Computed values

| formula | symmetry | functional | result |
|---|---|---|---|
| Ti4InMgC2 | P-6m2 | PBEsol | elastic stiffness constant C33 216.7 GPa; elastic stiffness constant C44 13.62 GPa; Poisson's ratio ν_H in the Hill approximation 0.327 |
| In2Ga3N5 | I-4m2 | r²SCAN+D4 | average volume per atom 12.8 Å³ per atom |
| TiTa3Zr2N6 | R32 | PET-OMat-S (machine-learned potential) | Hill shear modulus 150.6 GPa; isotropic Young's modulus in the Voigt–Reuss–Hill (VRH) scheme 385.2 GPa; elastic stiffness constant C11 524.5 GPa; elastic stiffness constant C12 185.9 GPa; elastic stiffness constant C13 163.8 GPa; elastic stiffness constant C33 536.9 GPa |
| Nb4C2SeSTe2 | Cm | rVV10 | average volume per atom 18.7 Å³ per atom |
| Cs2K2OIBr | I4mm | PBEsol | bulk modulus K 12 GPa |
| Zn2PdNi | P4/mmm | PBEsol | enthalpy of formation -0.39 eV atom⁻¹ |
| Sn5SSe3Te | R3m | PET-OMat-S (machine-learned potential) | average volume per atom 28.4 Å³ per atom |
| TiMoNiAl | F-43m | PBEsol | average volume per atom 13.7 Å³ per atom |